Simulation summary

Hf3Au2 (I4/mmm, tetragonal)
functional: PBEsol
lowest optical phonon frequency at Γ (imaginary shown as negative): 82.54 cm⁻¹